First-principles data

We ran PET-MAD-S 1.6+D3(BJ) (machine-learned potential) on BaScLiTe3 [P21/m] and found that its GH is 21.03 GPa, its VRH-averaged elastic modulus E is 52.76 GPa, its Poisson's ratio (Voigt–Reuss–Hill average) is 0.254, its vL (polycrystal) is 3.538 km s⁻¹, its S-wave velocity of the polycrystalline material is 2.031 km s⁻¹ and its Debye temperature ΘD from the average sound velocity is 213.7 K.

We ran PET-MAD-S 1.6+D3(BJ) (machine-learned potential) on AlTeF [P-1] and found that its GH is 13.82 GPa, its VRH-averaged elastic modulus E is 34.39 GPa and its Poisson's ratio (Voigt–Reuss–Hill average) is 0.244.

When TiRu6Si5 (titanium ruthenium silicide) [Cmmm] is calculated with MACE-MPA-0 (machine-learned potential), the GH is 129.7 GPa, the VRH-averaged elastic modulus E is 340.4 GPa, the Poisson's ratio (Voigt–Reuss–Hill average) is 0.312, the vL (polycrystal) is 7.458 km s⁻¹, the S-wave velocity of the polycrystalline material is 3.897 km s⁻¹ and the Debye temperature ΘD from the average sound velocity is 553.8 K.

When Cd2SnO3 [P-3m1] is calculated with MACE-MPA-0 (machine-learned potential), the GH is 33.62 GPa, the VRH-averaged elastic modulus E is 91.70 GPa, the elastic constant C11 is 148.7 GPa, the elastic constant C12 is 83.68 GPa, the elastic constant C13 is 94.35 GPa and the elastic constant C33 is 174.5 GPa.

We ran PBEsol on CrMn2Ir intermetallic [Fm-3m] (remark: doubtful: the cell is unstable against strain in DFT) and found that its GH is 81.51 GPa, its VRH-averaged elastic modulus E is 212.9 GPa, its elastic constant C11 is 239.5 GPa, its elastic constant C12 is 154.6 GPa, its elastic constant C44 is 125.9 GPa and its Poisson's ratio (Voigt–Reuss–Hill average) is 0.306.

When ZrTa3Zn2 [Fmm2] is calculated with PET-OMAD-S (machine-learned potential), the GH is 71.81 GPa, the VRH-averaged elastic modulus E is 187.4 GPa, the Poisson's ratio (Voigt–Reuss–Hill average) is 0.305, the vL (polycrystal) is 4.511 km s⁻¹, the S-wave velocity of the polycrystalline material is 2.390 km s⁻¹ and the Debye temperature ΘD from the average sound velocity is 310.3 K.

When FeIr6Cu intermetallic [P4/mmm] is calculated with LDA (remark: doubtful), the GH is 184.6 GPa, the VRH-averaged elastic modulus E is 473.3 GPa, the elastic constant C11 is 563.6 GPa, the elastic constant C12 is 262.7 GPa, the elastic constant C13 is 265.1 GPa and the elastic constant C33 is 545.6 GPa.

We ran MACE-MPA-0 (machine-learned potential) on KUCuTe3 (potassium uranium copper telluride) [Cmcm] and found that its GH is 8.46 GPa, its VRH-averaged elastic modulus E is 22.48 GPa, its Poisson's ratio (Voigt–Reuss–Hill average) is 0.328, its vL (polycrystal) is 2.327 km s⁻¹, its S-wave velocity of the polycrystalline material is 1.177 km s⁻¹ and its Debye temperature ΘD from the average sound velocity is 122.8 K.